Computed values

- ScRuIn (I4mm, No. 107): DFT-r2SCAN V/N 18.1 Å³ per atom